DFT results

According to r²SCAN, EuIr2Si2 (space group I4/mmm, tetragonal) has a C11 of 304 GPa, a C12 of 116 GPa, a C13 of 71.7 GPa, a C33 of 207 GPa, a C44 of 105 GPa and a C66 of 144 GPa.
According to r²SCAN, Mg2ZnGa8 (space group P4/mmm, tetragonal) has a C11 of 95.9 GPa, a C12 of 34.2 GPa, a C13 of 49.7 GPa, a C33 of 77.5 GPa, a C44 of 7.4 GPa and a C66 of 15.0 GPa.
According to r²SCAN, LaMgPd2Zn (space group I-4m2, tetragonal) has a C11 of 102 GPa, a C12 of 70.4 GPa, a C13 of 75.6 GPa, a C33 of 120 GPa, a C44 of 20.6 GPa and a C66 of 21.3 GPa.
At the r²SCAN level, Ta3W (space group R-3m, rhombohedral) shows a C11 of 324 GPa, a C12 of 186 GPa, a C13 of 179 GPa, a C33 of 321 GPa, a C44 of 70.7 GPa and a C14 of 0.9 GPa.
At the r²SCAN+rVV10 level, C11H11N3S2 (space group P-1, triclinic) shows a C24 of -6.2 GPa, a C25 of 0.1 GPa, a C26 of 1.8 GPa, a C34 of -4.4 GPa, a C35 of 5.9 GPa and a C36 of -2.7 GPa.
According to r²SCAN, Ni3In4 (space group C2/m, monoclinic) has a C46 of 14.4 GPa.
At the r²SCAN level, Y2(CN2)3 (space group C2/m, monoclinic) shows a C11 of 152 GPa, a C12 of 60.2 GPa, a C13 of 75.3 GPa, a C22 of 135 GPa, a C23 of 69.6 GPa and a C33 of 398 GPa.
At the r²SCAN+rVV10 level, HgIn2Te2 (space group P2_1/m, monoclinic) (remark: elastically unstable) shows a C44 of -1.7 GPa, a C55 of 5.9 GPa, a C66 of 7.5 GPa, a C15 of -0.7 GPa, a C25 of 0.1 GPa and a C35 of -5.4 GPa.
At the r²SCAN+rVV10 level, Y2OI3 (space group C2/m) shows a C11 of 23.4 GPa, a C12 of 7.6 GPa, a C13 of 9.7 GPa, a C22 of 87.2 GPa, a C23 of 10.1 GPa and a C33 of 25.7 GPa.
At the r²SCAN+rVV10 level, P2S7 (space group P-1, triclinic) shows a C44 of 8.3 GPa, a C55 of 11.8 GPa, a C66 of 10.4 GPa, a C14 of -1.6 GPa, a C15 of -0.7 GPa and a C16 of 3.2 GPa.
According to r²SCAN+rVV10, Au2P2Se6 (space group C2/m, monoclinic) has a C44 of 11.4 GPa, a C55 of 3.1 GPa, a C66 of 10.8 GPa, a C15 of 1.1 GPa, a C25 of -2.8 GPa and a C35 of -0.5 GPa.
At the r²SCAN level, Y3Ag4Ge4 (space group Immm, orthorhombic) shows a C44 of 54.6 GPa, a C55 of 44.3 GPa and a C66 of 69.0 GPa.
At the r²SCAN level, HfZrIn2 (space group P4/mmm, tetragonal) shows a C11 of 152 GPa, a C12 of 84.8 GPa, a C13 of 75.5 GPa, a C33 of 155 GPa, a C44 of 84.5 GPa and a C66 of 62.4 GPa.
At the r²SCAN level, NiFe2Se4 (space group C2/m) shows a C44 of 30.4 GPa, a C55 of 25.6 GPa, a C66 of 28.8 GPa, a C15 of 10.1 GPa, a C25 of 1.7 GPa and a C35 of 7.3 GPa.
According to r²SCAN, YRu4P3 (space group P4/mmm) has a C11 of 338 GPa, a C12 of 176 GPa, a C13 of 103 GPa, a C33 of 265 GPa, a C44 of 61.3 GPa and a C66 of 167 GPa.
According to r²SCAN, Na2MgGeO4 (space group Pc, monoclinic) has a C11 of 108 GPa, a C12 of 37.7 GPa, a C13 of 59.7 GPa, a C22 of 114 GPa, a C23 of 72.7 GPa and a C33 of 120 GPa.